DFT results

1. (010) monoclinic HfGeN2O surface [Cc, No. 9], 9.3 Å slab: PBEsol (remark: doubtful: the cells may differ in a second way, such as a distortion that only some of them made, so their differences needn't come from the stated change) electron affinity (EA) 2.8 eV
2. tetrataenite (NiFe), Pd(Fe), doped with 6.25% palladium: PBEsol density of electronic states g(E) within roughly 0.4 eV on either side of the Fermi level 0.839 states/eV per atom, DOS spin polarization near E_F -30.90 %, net spin magnetisation per cell 49.19 μB, largest atomic spin magnetic moment 2.653 μB
3. tetragonal Ag3GeS4 [I-42m, No. 121], V(Ge)[0], 32-atom host supercell: HSE06 density of electronic states g(E) within roughly 0.4 eV on either side of the Fermi level 0.537 states/eV per atom
4. cubic ScFe4Ga [F-43m, No. 216], Cu(Fe), 1/16 substitution: HSE06 (remark: doubtful: it includes the strain energy of another functional's geometry) substitution energy 0.1 eV
5. monoclinic Y2Sc3GaN6 [C2/m, No. 12]: HSE06 average volume per atom 12 Å3/atom
6. B6Sb [R-3m]: WC CBM effective mass 0.22 m_e
7. tetragonal Ga2NP [P-4m2, No. 115], V(Ga)[0] (next to 4 P), 32-atom host supercell: HSE06 theoretical max. energy gap near E_F 0.488 eV, theoretical E_LUMO − E_HOMO 0.000 eV
8. (101) tetragonal BaScAs surface [P4/nmm, No. 129], 7.9 Å slab: r2SCAN+SOC density of electronic states g(E) within roughly 0.2 eV on either side of the Fermi level 1.124 states/eV per atom
9. Ti7WCu8 [Amm2], neutral Ti vacancy (site 5 of 5), 32-atom cell, from the pure elements: r2SCAN formation energy E_f 2.8 eV
10. (001) cubic V4AlSe8 surface [F-43m, No. 216], 5.0 Å slab: PBEsol+DMFT max. long-lived d moment (PM state) 1.803 μB, max. instantaneous d moment 2.343 μB
11. In3Ga2Sb5 [I-4m2], (100) surface, 9.0 Å film: r2SCAN+SOC (remark: doubtful: it includes the strain energy of another functional's geometry) surface formation energy 0.5 J/m^2
12. (010) orthorhombic NbCo surface [Pnma, No. 62], 4.0 Å slab: r2SCAN+rVV10 E_vac − E_F 4.6 eV